First-principles data

* α-cristobalite SiO2(101) with 4.9 single silanols per nm², reaction O-VO(OiPr)2* + H2O + H2O → O-VO(OH)(OiPr)* + iPrOH + H2O (co-reactant's ligand exchange; following O-H* + VO(OiPr)3 → O-VO(OiPr)2* + iPrOH; the grafted V is bonded to one O of the surface), 1.63 nm² cell: r2SCAN+rVV10 length of the new V-O bond in the product 1.78 Å
* hydroxylated monoclinic HfO2(-111), with 2.3 terminal OH and 2.3 bridging OH per nm², reaction O-H* + VOCl3 → O-VOCl2* + HCl (first ligand exchange), 1.31 nm² cell: r2SCAN+rVV10 length of the new V-O bond in the product 1.88 Å